A neutral native lead interstitial (Pb_i) in Ba3O9PbTi2 in Amm2 (30-atom supercell) was studied in r2SCAN+rVV10 (remark: doubtful: the moment doesn't fit the electron count, so bands are partly filled on this k-mesh), where its net spin moment of the cell equals 0.889 μB and its largest spin moment on one atom equals 0.132 μB.
A neutral sodium monovacancy (VNa) (site 1 of 2) in Br6CaNa2Sn in R3 (30-atom supercell) was studied in SCAN+rVV10, where its net spin moment of the cell equals 1 μB and its largest spin moment on one atom equals 0.286 μB.
Within GGA-PBEsol, a neutral palladium monovacancy (VPd) in Pd2S4U in C2/c (28-atom supercell) is found to have a net spin moment of the cell of 6.001 μB and a largest spin moment on one atom of 1.635 μB.
Within r2SCAN+rVV10, tungsten at the indium position (WIn) in tetragonal AgInSe2 (1 of 8 replaced) (remark: doubtful: the moment doesn't fit the electron count, so bands are partly filled on this k-mesh) is found to have a net spin moment of the cell of 1.22 μB and a largest spin moment on one atom of 0.782 μB.
Within LDA, copper at the mercury position (CuHg) in cinnabar-type HgO (1 of 12 replaced) is found to have a net spin moment of the cell of 1 μB and a largest spin moment on one atom of 0.551 μB.
Iron at the platinum position (FePt) (12-fold site) in Al2CuPt2Ti in P2/m (1 of 12 replaced) was studied in SOGGA (remark: doubtful), where its net spin moment of the cell equals 2.412 μB.
Phosphorus at the oxygen position (PO) (4-fold site) in post-perovskite GeMgO3 in Cmcm (1 of 18 replaced) was studied in r2SCAN+D3(BJ)-ATM, where its net spin moment of the cell equals 1 μB and its largest spin moment on one atom equals 0.455 μB.
Within r2SCAN+D3(BJ), a neutral chlorine monovacancy (VCl) in a sheet of Cl6Cu2Mo (36-atom supercell) is found to have a net spin moment of the cell of 9 μB and a largest spin moment on one atom of 1.962 μB.